Computed values

[r2SCAN meta-GGA] Th3Ni4In13 [Pm-3n]: average interband ε_2 from 800 to 2500 nm = 48.7, average C_abs/V of a small sphere in water (λ = 700–1350 nm) = 3.7 μm² per μm³, average C_abs/V of a small sphere in water (λ = 400–700 nm) = 12.3 μm² per μm³
[r2SCAN meta-GGA] V6Cr6Ge3Si [Pa-3]: magnetization M = 0.08 Bohr magnetons per atom
[Boltzmann equation in PET-MAD, on a structure that the potential relaxed and DFT didn't] LiMgAlF6 [P42nm], temperature: 300: average κ_L at room temperature (MLIP, BTE) = 7.06 W/mK, phonon thermal conductivity in the direction of highest conductivity at room temperature from Boltzmann transport calculations with an ML potential = 7.11 W/mK, smallest eigenvalue of κ_lat (ML potential, phonon BTE, T = 300 K) = 6.95 W/mK, max-to-min anisotropy ratio of the phonon thermal conductivity at room temperature from BTE calculations with a machine-learned force field = 1.02, orientation-averaged phonon thermal conductivity at room temperature excluding phonon-isotope scattering (BTE with MLIP force constants) = 7.08 W/mK, average phonon linewidth-to-frequency ratio at room temperature from the Boltzmann transport equation with a machine-learned interatomic potential = 2.20 %
[HSE06 hybrid DFT] iridium diphosphide (IrP2) [Fdd2]: calculated band gap = 1.03 eV; vs experimental value: IrP2 (P21/c): optical gap 1.1 eV (300 K, direct)
[r²SCAN+U] CuCoO2 [P42/mmc]: magnetization M = 0.00 Bohr magnetons per atom
[r²SCAN+rVV10] Be2SiTe4 [I-4], (211) surface (remark: may be polar): specific surface energy = 0.65 J/m2
[r²SCAN+U] CrHfSbO6 [P21/c]: shear modulus G = 98 GPa, E-modulus = 253 GPa
[r2SCAN meta-GGA] Ni5Cu4Be4Ge [P4/mmm]: mean atomic volume = 10.1 Å^3/atom
[r²SCAN+rVV10] OsW2Te4 [P-1], temperature: 300: lattice thermal conductivity along the most conductive direction at room temperature (BTE, r2SCAN) = 6.78 W/mK, r2SCAN-BTE orientationally averaged lattice thermal conductivity at room temperature in the isotopically pure limit = 6.42 W/mK, four-phonon scattering fraction for heat-carrying modes at room temperature from the Boltzmann transport equation with r2SCAN = 1.8 %, κ-weighted median phonon MFP (r2SCAN, BTE, 300 K) = 129.6 nm, lattice thermal conductivity κ_a at room temperature from r2SCAN BTE calculations = 6.42 W/mK, κ_ph(300 K) parallel to b from the Peierls–Boltzmann equation at the r²SCAN level = 6.32 W/mK
[r2SCAN meta-GGA] braggite (PdPt3S4), (120) surface plane (remark: may be polar): specific surface energy = 1.04 J/m2
[r²SCAN+U] MgTi(BO3)2 [R-3]: mean atomic volume = 9.1 Å^3/atom
[PBEsol, quasi-harmonic to first order] RbKLiFeF6 [F-43m]: mean linear thermal expansivity at room temperature calculated with the PBEsol functional = 43.5 ppm/K, Grüneisen γ (PBEsol, 300 K) = 2.12, thermal pressure coefficient αK_T at room temperature (PBEsol) = 5.82 MPa/K